DFT results

Crystal & System & Method & Remark & Ionisation potential shift relative to the clean slab (measured from the bulk valence band maximum, averaged over the two faces) [eV] \\
\hline
a free-standing (101) film of 5 cation layers cut from tetragonal (P42/nmc) ZrO2 & indexed on a 3.6 × 3.6 × 5.2 Å cell, with 4 H2O taken up on each face per 45 Å² cell & one-shot HSE06 on r2SCAN+rVV10 orbitals and geometries & not checked against measurements; sensitive to the arrangement of H & -1.71 \\